{"formula": "Pd3NiAu2", "sg": "P4/mmm", "case": "no spin", "xc": "r2SCAN", "mean density of states in a window of roughly ±0.4 eV centred on EF [states/eV per atom]": 1.113}
{"formula": "Ta4TiV3Fe4", "sg": "P2/m", "xc": "OFR2", "mean density of states in a window of roughly ±0.4 eV centred on EF [states/eV per atom]": 1.089}